NaAgZnSiTe4 (I-4, #82) by PET-OMat-S (machine-learned potential) => K0 31 GPa